DFT results

HSE06 on r2SCAN geometries run on SnO2 (P42/mnm) heavily doped with S to 1.1×10²¹ cm⁻³ (2.08% substitution of O), periodic array of neutral dopants, at the undoped r2SCAN lattice, site symmetry m, no spin-orbit coupling (remark: not checked against measurements; another form is close in energy, and other methods may prefer it) finished: computed mean energy of the second-lowest impurity band in the gap (above the valence band edge) = 0.66 eV, computed bottom of the second-lowest impurity band in the gap (above the valence band edge) = 0.63 eV, computed top of the second-lowest impurity band in the gap (above the valence band edge) = 0.68 eV, filling of the second-lowest impurity band in the gap = 100 %, share on S of the second-lowest impurity band in the gap = 50 %, share on S's neighbors of the second-lowest impurity band in the gap = 3 %
LAK on r2SCAN geometries run on cubic SiC (3C, F-43m) doped with 7.6×10²⁰ cm⁻³ Bi (1.56% of the C sites), non-SOC calculation, ordered array of neutral impurities, host at its undoped r2SCAN lattice constants (remark: not checked against measurements; the valence band edge is ill-defined) finished: computed mean energy of the second-lowest impurity band in the gap (above the valence band edge) = 0.45 eV, computed bottom of the second-lowest impurity band in the gap (above the valence band edge) = 0.27 eV, computed top of the second-lowest impurity band in the gap (above the valence band edge) = 0.61 eV, filling of the second-lowest impurity band in the gap = 100 %, share on Bi of the second-lowest impurity band in the gap = 27 %, share on Bi's neighbors of the second-lowest impurity band in the gap = 14 %
LAK on r2SCAN geometries run on 4H-SiC (P63mc) with As on 6.25% of the C sites (3.0×10²¹ cm⁻³), periodic array of neutral dopants, site beside 4 Si (hexagonal), at the undoped r2SCAN lattice, site symmetry 3m, no spin-orbit coupling (remark: not checked against measurements; another form is close in energy, and other methods may prefer it; its carriers are neither clearly free nor bound; the valence band edge is ill-defined) finished: computed mean energy of the second-lowest impurity band in the gap (above the valence band edge) = 2.32 eV, computed bottom of the second-lowest impurity band in the gap (above the valence band edge) = 1.23 eV, computed top of the second-lowest impurity band in the gap (above the valence band edge) = 2.88 eV, filling of the second-lowest impurity band in the gap = 50 %, share on As of the second-lowest impurity band in the gap = 9 %, share on As's neighbors of the second-lowest impurity band in the gap = 33 %
TASK on r2SCAN geometries run on SnO2 (P42/mnm) heavily doped with Se to 1.1×10²¹ cm⁻³ (2.08% substitution of O), periodic array of neutral dopants, at the undoped r2SCAN lattice, site symmetry m, no spin-orbit coupling (remark: not checked against measurements; another form is close in energy, and other methods may prefer it) finished: computed mean energy of the second-lowest impurity band in the gap (above the valence band edge) = 0.71 eV, computed bottom of the second-lowest impurity band in the gap (above the valence band edge) = 0.69 eV, computed top of the second-lowest impurity band in the gap (above the valence band edge) = 0.74 eV, filling of the second-lowest impurity band in the gap = 100 %, share on Se of the second-lowest impurity band in the gap = 45 %, share on Se's neighbors of the second-lowest impurity band in the gap = 5 %